Formula; Symmetry; Case; Method; Remark; Result
RbK3I4; Cmmm; -; HSE06; -; formation energy -1.69 eV per atom
HfZr2S3Se3; Cm; -; r²SCAN+rVV10; doubtful; electron effective mass 0.61 electron masses
W2V2STe7; P3m1; -; LDA; -; "density of states within about 0.4 eV of the Fermi level 0.455 states/eV per atom; spin polarisation near the Fermi level -10.58 %; largest spin moment on one atom 0.947 μB"
Rb2NbO3F; I4mm; -; RPA@r²SCAN; -; formation energy -2.72 eV per atom
Cs2K2Zn4Sb3P; Cm; -; r2SCAN; -; volume 32.0 Å³ per atom
Cd2Sn2STe3; P4/mmm; using the Pb2Sn2STe3 cell parameters; PBEsol; -; calculated band gap 0.00 eV
HfAu4Ag; C2/m; -; r2SCAN; doubtful: it relaxed to a cell whose proportions differ from the given one's by over 8%; bulk modulus 134 GPa
Sc2GeO4; R-3m; -; HSE06; -; calculated smallest direct gap 3.291 eV
V3Mn5Co3Zn; P3m1; -; r2SCAN; doubtful: it includes the strain energy of another functional's geometry; formation energy 0.12 eV per atom
NbRuIrCu; Pmmm; -; PET-OMAD-S (machine-learned potential); -; bulk modulus 245 GPa
Hf4TiMo; Amm2; -; r2SCAN; -; density of states within about 0.2 eV of the Fermi level 1.050 states/eV per atom
K2BaIrO4; I-4m2; +1% biaxial strain in the (001) plane; PBEsol; -; magnetic moment 0.00 μB per atom